Q: What does PBE+D3(BJ) give for a sheet of SnO (Pmn2_1, orthorhombic) (4L)?
A: The cleavage energy is 0.4 J m⁻².

Q: What does PET-OMat-S+D3(BJ) (machine-learned potential) give for a sheet of CdCl2 (R-3m, rhombohedral) (1 monolayer)?
A: The cleavage energy is 0.2 J m⁻².

Task: estimate the PBE+D3(BJ) result for a sheet of CuI (P3m1, trigonal) (4L).
Answer: cleavage energy 0.3 J m⁻²

Q: What does r2SCAN+D3(BJ) give for a sheet of ordered MoS1.5Se0.5 (C2/m, monoclinic) (3L)?
A: The cleavage energy is 0.5 J m⁻².

Q: What does r2SCAN+D3(BJ) give for a sheet of Ga4SeS3 (Cm) (1 layer)?
A: The cleavage energy is 0.3 J m⁻².

Q: What does PET-MAD-S 1.6+D3(BJ) (machine-learned potential) give for a sheet of ordered In0.5Ga0.5Se (Cm, monoclinic) (2L)?
A: The cleavage energy is 0.3 J m⁻².

Task: estimate the PET-MAD-S 1.6+D3(BJ) (machine-learned potential) result for a sheet of BiSbSe3 (R3m, rhombohedral) (2L).
Answer: cleavage energy 0.4 J m⁻²

Q: What does LDA give for a sheet of PbSnS2 (Amm2) (3 layers)?
A: The cleavage energy is 0.5 J m⁻².

Task: estimate the r2SCAN+rVV10 result for a sheet of W2S3Se (Cm) (5 layers) (remark: doubtful: it includes the strain energy of another functional's geometry).
Answer: cleavage energy 0.4 J m⁻²

Task: estimate the PBE+D3(BJ) result for a sheet of 1T-SnSSe (4L).
Answer: cleavage energy 0.4 J m⁻²

Q: What does PET-MAD-S 1.6+D3(BJ) (machine-learned potential) give for a sheet of CdI2-type SnSe2 (1 monolayer)?
A: The cleavage energy is 0.3 J m⁻².

Q: What does r2SCAN+D3(BJ) give for a sheet of 2H-NbS2 (P6_3/mmc, hexagonal) (1 monolayer)?
A: The cleavage energy is 0.4 J m⁻².

Q: What does rVV10 give for a sheet of PbO (P4/nmm, tetragonal) (4L)?
A: The cleavage energy is 0.5 J m⁻².

Task: estimate the PBE+D3(BJ) result for a sheet of alpha-Bi2Se3 (2L).
Answer: cleavage energy 0.4 J m⁻²

Task: estimate the PET-MAD-S 1.6+D3(BJ) (machine-learned potential) result for a sheet of ordered In0.5Ga0.5S0.5Se0.5 (Cm, monoclinic) (1 monolayer).
Answer: cleavage energy 0.3 J m⁻²

Task: estimate the PET-OMat-S+D3(BJ) (machine-learned potential) result for a sheet of 1T-HfSe2 (P-3m1) (3 layers).
Answer: cleavage energy 0.4 J m⁻²